We ran r2SCAN+rVV10 on Al-ended Ti$_{2}$AlN (0001) (211 MAX structure) covered by Cr (110) and found that its W$_{sep}$ is 3.60 J m-2, its metal–substrate work of adhesion W$_{a}$ (not exceeding 2σ_metal) is 3.60 J m-2, its contact angle (CA) is 81.4 deg and its interface spacing is 2.20 Å. When a hexagonal GaN (11$\bar{2}$0)/monoclinic HfSe$_{3}$ (001) stack is calculated with r2SCAN+rVV10, the W$_{sep}$ is 0.370 J m-2, the shortest distance across the interface is 2.98 Å and the interface dipole is 0.502 eV. When a 4H-CdBr$_{2}$ (0001) [4H polytype]/trigonal Pr$_{2}$O$_{3}$ (0001) stack is calculated with r2SCAN+rVV10, the W$_{sep}$ is 0.348 J m-2, the shortest distance across the interface is 3.44 Å and the interface dipole is -0.288 eV. We ran r2SCAN+rVV10 on P4/nmm HfSiS(001) on P4/nmm LaOCl(001) (remark: this method failed a lab check: work of separation) and found that its W$_{sep}$ is 0.231 J m-2. When a tetragonal Sn (101)/zircon-type HfSiO$_{4}$ (100) stack is calculated with r2SCAN+rVV10 (remark: this method failed a lab check: work of separation), the W$_{sep}$ is 0.678 J m-2. When a cubic LiCl (100)/monoclinic ScTaO$_{4}$ (110) stack is calculated with r2SCAN+rVV10, the W$_{sep}$ is 0.380 J m-2, the shortest distance across the interface is 1.98 Å and the interface dipole is 0.203 eV. When an orthorhombic ScAlN$_{2}$ (100) [wurtzite (11-20)]/monoclinic ScAl$_{3}$N$_{4}$ (010) [wurtzite (11-20)] stack is calculated with r2SCAN+rVV10, the W$_{sep}$ is 1.85 J m-2, the shortest distance across the interface is 1.82 Å and the interface dipole is 1.08 eV. When a hexagonal ZnO (0001)A/cubic Si (111) stack, coincidence cell 2 is calculated with r2SCAN+rVV10, the W$_{sep}$ is 2.52 J m-2, the shortest distance across the interface is 1.62 Å and the interface dipole is 0.847 eV. We ran r2SCAN+rVV10 on P-4m2 AlInP2(112) [zincblende (110)] on F-43m AlAs(110) and found that its W$_{sep}$ is 2.00 J m-2, its shortest distance across the interface is 2.36 Å and its interface dipole is 0.00375 eV. When a bilayer of Mg(OH)$_{2}$ is calculated with r2SCAN+rVV10, the work of separation W$_{sep}$ is 0.544 J m-2, the shear stiffness is 68.1 GPa/nm and the interlayer gap between outermost atomic planes is 0.625 Å. We ran r2SCAN+rVV10 on P63/mmc LiO(0001) on I41/a CaMoO4(101) and found that its W$_{sep}$ is 1.20 J m-2, its shortest distance across the interface is 1.93 Å and its interface dipole is -1.14 eV. When Fm-3m PbSe(110) on Pnma LaYO3(001) is calculated with r2SCAN+rVV10, the W$_{sep}$ is 1.13 J m-2 and the shortest distance across the interface is 2.27 Å.